When the aqueous cleavage of the Si-N bond of Si(NHSiH3)2F-NHSiH3 (a cluster model of silicon nitride) by two HF (3 further explicit waters, etchant at 1 mol/L, its parts already together, associative path) is calculated with ωB97M-V/SMD//B3LYP-D4 (remark: this method missed its lab check; ωB97M-V's Si-N barriers are far below those from measured etch rates), the gas-phase ΔEel part of the activation Gibbs energy at 25 °C is -17.6 kJ/mol, the implicit-solvent correction to the activation free energy at 25 °C is 1.0 kJ/mol, the vibrational zero-point term in the activation Gibbs energy at T = 25 °C is 8.1 kJ/mol, the thermal enthalpy component of the free energy barrier at 25 °C is 2.0 kJ/mol and the entropic contribution (−TΔS‡) to the Gibbs free energy of activation at 25 °C is 51.4 kJ/mol.
When the reaction O-H* + SiMe3(NMe2) → O-SiMe3* + HNMe2 (first ligand exchange) on OH-terminated α-Al2O3(0001) with a bridging-OH coverage of 15.3 per nm² (1.37 nm² surface cell) is calculated with ωB97M-V//r2SCAN+rVV10 (remark: not checked against measurements; the by-product is still bonded), the ΔE_rxn from the separated reactants to the adsorbed products, prior to desorption is 1.13 eV.
We ran LAK on r2SCAN geometries on a Zn atom (bonded to 4 O at 1.89 to 2.07 Å) in InGaZnO4 (amorphous, low density, 4.75 g/cm³) (sample 4, generated by quenching, no defect introduced) (remark: such values missed their lab check; a learned potential made the glass) and found that its ⁶⁷Zn quadrupole coupling C_Q (eQV_zz/h) is -20.6 MHz.
When free-standing monolayer 1H-MoS2 with two neighbouring S vacancies in the upper face (in a periodic sheet of 79 atoms) is calculated with r2SCAN+rVV10, the calculated gap between the filled and empty levels at Γ is 1.05 eV.
When wurtzite GaN co-doped with Sr (4.17% of cation sites) and Ti (4.17% of cation sites) (0 GPa, Ga44Sr2Ti2N48 quasirandom supercell, single configuration) is calculated with DFT-r2SCAN (remark: the same calculation in r2SCAN+rVV10 missed its lab check), the optical dielectric constant normal to the c-axis is 5.62 and the high-frequency dielectric constant parallel to the c axis is 5.80.
We ran rev-vdW-DF2 on Ti(NH3)Cl3* → Ti(NH2)Cl3* + H* on N/Ti-terminated TiN(100) and found that its N-H separation at the saddle point for the dissociating bond is 1.37 Å, its transition-state imaginary-mode wavenumber with immobile slab atoms, sign dropped is 1426 cm⁻¹, its net adsorbate charge at the transition state from Bader analysis is -0.47 e and its ZPE correction to Ea,fwd is -0.13 eV.
When the etch step (*N)SiF3 + HF(g) + HF(g) → *NH + HF(g) + SiF4(g) (HF breaking the last Si-N back bond, with a second HF as the proton's relay; once the site has reacted with 2 HF; the site also has a dative bond) on Si3N4(0001) (β phase) covered by NH2 at 6.0 per nm² and NH at 6.0 per nm² (1.50 nm² surface cell) is calculated with r2SCAN+rVV10 (remark: the reference surface relaxed to a lower form; the saddle covers only a later part of the step), the Si-F separation at the saddle point (bond formed in the reaction) is 2.02 Å, the F-H separation at the saddle point (bond formed in the reaction) is 1.55 Å, the N-H separation at the saddle point (bond formed in the reaction) is 2.13 Å, the r‡(F-H), shorter of two cleaved bonds is 0.96 Å, the F-H distance at the transition state, a bond that the reaction breaks, longer of two is 0.96 Å and the Si-N separation at the saddle point (bond broken in the reaction) is 1.93 Å.
When the gas-phase reaction ZrEtCl3 → ZrEtCl2 + Cl is calculated with ωB97M(2)//PBE0-D3(BJ) (remark: not checked against measurements), the BDE at 298 K is 493.0 kJ/mol.
We ran r2SCAN+rVV10 on a perovskite-type SrTiO3/BaTiO3 superlattice with (001) interfaces (alternating 1 and 3 cation planes, zero stress) (remark: not checked against measurements) and found that its energy measured from the phase-separated perovskites 0.25 SrTiO3 + 0.75 BaTiO3 is 11.0 meV per formula unit.
We ran transition-state theory on r2SCAN+rVV10 on the reaction O-H* + Hf(NMe2)4 → O-Hf(NMe2)3* + HNMe2 (Hf(NMe2)4 = tetrakis(dimethylamido)hafnium) at a full inhibitor layer of CF3COOH (bound by CF3COOH + OH* → C2O2F3* + H2O; 4.2 per nm²), less one molecule per cell, on amorphous HfO2 with 6.7 OH per nm² (1.19 nm² cell, gas at 10 Pa) (remark: not checked against measurements; from a constrained structure, not a true saddle; one patch of a glass that a learned potential made; with estimated vibrations) and found that its activation energy for reaction out of the adsorbed state from the Arrhenius equation at 250 °C is 0.43 eV, its log10 of the forward prefactor in s⁻¹ at 250 °C, with the adsorbed state as the initial state is 9.9, its decadic logarithm of the rate coefficient in s⁻¹ for reaction out of the adsorbed state at 250 °C is 5.8, its base-10 logarithm of the reverse rate coefficient in s⁻¹ at 250 °C is 10.1 and its log10 of the reactive uptake coefficient at 250 °C is -5.2.
We ran DFT-r2SCAN on the 18 In atoms in amorphous In-Ga-Zn oxide (In:Ga:Zn = 1:2:1) (defect-free, quenched sample 4) (remark: such values missed their lab check, which had only other elements; a learned potential made the glass) and found that its ¹¹⁵In C_Q magnitude averaged over all sites is 195 MHz, its mean absolute ¹¹⁵In quadrupolar coupling constant C_Q over the 7 sites coordinated by 5 O atoms is 211 MHz and its mean absolute ¹¹⁵In quadrupolar coupling constant C_Q over the 11 sites coordinated by 6 O atoms is 185 MHz.
When the AsH(SiH3)⁺ (rearranged) + H + 2e⁻ channel in the electron ionization of gas-phase AsH2(SiH3) is calculated with PBE0-D3(BJ)//ωB97X-D3(BJ) (remark: not checked against measurements), the thermochemical threshold at 0 K is 11.08 eV.